First-principles data

Calculations on a surface Mo atom (bonded to 10 Mo, and to 2 C of the adsorbate; level with the adsorbate-free surface's top heavy atom; one of 2 alike) beside intact adsorbed HfCp(NMe2)3 on bare Mo(110) (coverage 0.89 per nm²) with r²SCAN ΔSCF on r²SCAN+rVV10 geometries (remark: its lab check passed, but had no case like this; partly dissociated, with a bond stretched by over 18%) yield a core-level Mo 3d5/2 binding energy (from the Fermi level, calibrated to one measured line) of 227.60 eV, a core-level Mo 3d5/2 binding-energy shift (relative to the substrate's own line) of -0.30 eV, an initial-state part of the Mo 3d5/2 shift (relative to the substrate's own line) of -0.26 eV and a final-state (screening) part of the Mo 3d5/2 shift (relative to the substrate's own line) of -0.04 eV.